DFT results

Crystal  Space group  System  Theory  Remark  net magnetization [Bohr magnetons per atom]  experiment
FeAl  Pm-3m  -  DFT (LDA)  -  0.35  -
rhombohedral EuOF  -  -  LDA (VWN)  -  2.00  -
CoRh5  P4/mmm  -  DFT (r2SCAN)  doubtful  0.00  -
VTe4  C2/c  -  DFT (LDA)  -  0.00  -
rhombohedral FeBiO3  -  -1% uniaxial strain along [0001]  DFT-PBEsol  -  0.00  FeBiO3 (perovskite): saturation moment per atom = 0.01 μB (in a saturating field, 5 K, weak ferromagnetism of canted antiferromagnet, epitaxial film, SQUID magnetometry)
Cu3Ni2Zr  P6/mmm  on the lattice of ZrNi2Zn3  DFT (r2SCAN)  -  0.00  -
ordered CsCo2Se1.5S0.5  Amm2  -  hybrid DFT (HSE06)  -  1.00  -
Zr2VTa  R-3m  -  DFT-PBEsol  not the ground state  0.00  -
Fe5Ge  C2/m  -  DFT (r2SCAN)  -  2.15  -
Fe2Mn2N  P4/mmm  -  HISS  -  2.67  -
ScPtCoIn  F-43m  -  WC  -  0.26  -
Sn3GaCo4  Pmmm  -  DFT (LDA)  -  0.37  -
RuLu2LiO6  P2_1/c  on the lattice of LiLa2RuO6  hybrid DFT (HSE06)  -  0.30  -
RbNiPF6  P3  -  hybrid DFT (HSE06)  -  0.22  -
rutile VO2  P42/mnm  at 4.5 GPa  WC  -  0.33  -
Mn3Be3Se4Te2  P3m1  -  PBEsol+SOC  not the ground state  1.19  -
AlTiH6  R-3  on the lattice of CrAlH6  DFT-PBEsol  -  0.12  -
ordered Mn3In0.5Ga0.5C  Fm-3m  -  SCAN+rVV10  -  1.96  -
RbCrS2  R3m  -  DFT-PBEsol  -  0.75  -
Co2CaO6  P-31m  -  DFT (r2SCAN)  -  0.44  -
AuNi2Si  P4/mmm  on the lattice of Ni2AuGa  SCAN  doubtful  0.00  -
MoVS2Se2  P-6m2  -  rSCAN  -  0.16  -
Co6Ti4ZrLu  I4/mmm  -  rMS-RPBEl  -  0.42  -
HgMnIn2F6  Fm-3m  -  hybrid DFT (HSE06)  -  0.30  -
GaNi2Pd  P4/mmm  -  DFT (LDA)  -  0.16  -
RuScSr2O6  Fm-3m  -  rMS-RPBEl  not the ground state  0.30  -
Pt2MnHf  I4/mmm  -  DFT (r2SCAN)  -  1.05  -
RuTiSr2O6  Fm-3m  -  SCAN  -  0.20  -
Al2Fe7  P-3m1  +1.2% biaxial strain in the (0001) plane  DFT-PBEsol  -  1.60  -
NbWTiO9  P3m1  on the lattice of NbWIrO9  DFT (r2SCAN)  doubtful  0.25  -
MnAuCsTe2  Cmme  -  DFT-PBEsol  not the ground state  1.00  -
Ta4Ni2S7O5  Amm2  -  hybrid DFT (HSE06)  -  0.11  -